formula, space group, system, method, remark, electron effective mass [m_e], experiment
beta-gallium selenide, "P6_3/mmc, #194", at a pressure of 1.5 GPa, LDA, -, 0.32, "GaSe (hexagonal, P63/mmc) at ambient pressure: electron mass = 1.6 m_e (along c)"
Ga7Te10, R32, at 2 GPa, PBEsol, -, 0.33, -
ordered W0.5Mo0.5S2, "Pm, #6", (001) in-plane biaxial strain of -1%, GFN1-xTB (tight binding), -, 0.92, -
Sc2TiFeO6, Amm2, -, r2SCAN, doubtful, 1.61, -